Computed values

| crystal | space group | case | functional | remark | result |
|---|---|---|---|---|---|
| Au | Fm-3m | free-standing 0.71 nm thick (111) film, 3 atomic layers, with 6.8 Cl atoms/nm² adsorbed in an ordered layer on the top face, 300 K, current along [10-1] | RPBE on rescaled r2SCAN geometries | not checked against measurements; the adsorbed atoms are so close that they probably repel and overlap | ballistic conductance per unit width 6.00 G₀/nm; area-specific ballistic conductance G_bal/A 0.639 ×10¹⁵ S/m²; ballistic conductance per unit area relative to bulk 0.732; conductivity normalised by its bulk value at the same constant τ 0.466; ballistic conductance normalised by that of the bare film for the same transport direction 0.686 |
| NH2/H-terminated GaN(10-10) (one NH2 on each surface Ga, one H on each surface N) | - | band of the N-H stretch of weakly hydrogen-bonded NH bonded to three Ga (one mode per cell) at the reacting site before the step N-H* + HfCl4 → N-HfCl3* + HCl, 1.0 nm² cell | rev-vdW-DF2 | - | harmonic vibrational frequency 3217 cm⁻¹ |
| amorphous form of InGaZnO4 | - | O atom (bonded to 1 Ga and 2 Zn; to 1 In, 1 Ga and 2 Zn without the defect; 3.21 Å from the defect) at an O vacancy with one H 3.5 Å away (charge -1; as H on metal; the missing O was bonded to 3 In and 1 Zn; the metals nearest to the vacant site are Zn at 1.5 Å, Zn at 1.7 Å, Zn at 1.8 Å, Zn at 2.4 Å and Zn at 3.2 Å) | HSE06 on r2SCAN geometries | such values missed their lab check; a learned potential made the glass; metals trap two of the electrons, and in HSE06 such forms are almost never as stable as charge +1; includes a lasting rearrangement of the glass | ¹⁷O quadrupolar coupling constant C_Q -4.24 MHz |
| hexagonal La2O3 | No. 164 | copper substituting for lanthanum, net spin 1 μB at charge +1 and 0 μB at charge 0 | DD-r2SCAN | it has rearranged away from the named sites; the same atoms are lower as another defect; the host also self-traps holes; from an extrapolated curve; such barriers missed their lab check, and real ones can be far lower | classical hole capture barrier at charge 0 from the configuration coordinate diagram 0.01 eV |
| the reactant complex of the gas-phase protolysis Al(CH3O)(CH3)2 + CH3OH → Al(CH3O)2(CH3) + CH4 | - | singlet | ωB97X-D3(BJ) | - | r_Al–C (bond cleaved in the reaction) 1.96 Å; Al-C Mayer bond order (bond broken by the reaction) 1.05; r_H–O (bond cleaved in the reaction) 0.98 Å; H-O Mayer bond order (bond broken by the reaction) 0.90; Al-O bond distance (bond that forms during the reaction) 1.99 Å; Mayer bond order of the new Al–O bond made by the reaction 0.46 |
| bixbyite In2O3 | - | silver substituting for indium, on the In site with 6 O neighbours at a mean 2.19 Å, net spin 0 μB at charge 0 and 1 μB at charge -1 | HISS | such values missed their lab check | photon energy of vertical emission on electron capture at charge 0, if radiative 0.14 eV; E_abs for electron photoemission to the conduction band from q = -1 (vertical) 2.51 eV |
| bare m-HfO2(-111) surface | - | Co atom (in C12H10Co2O6; bonded to 6 C and Co) of reacted dicobalt hexacarbonyl tert-butylacetylene (rearranged), coverage 0.76 per nm² | HSE06 ΔSCF on r2SCAN+rVV10 geometries | its lab check passed, but had no case like this; its calibration, in a metal, may not carry over; other products may be lower; less sure, as electrons probably drifted into a level that the hole pulls down; less sure for a transition metal in a compound | BE(Co 2p3/2) relative to E_vac of the surface prior to adsorption (single-line experimental calibration) 786.53 eV |
| otherwise clean InP(111)A-2×2 | - | reaction C2H5* → C2H5(g) (desorption of a radical) at a surface In atom, a neighbouring P bears nothing, 1.80 nm² cell | r2SCAN+rVV10 | not checked against measurements | ΔE_des 0.84 eV |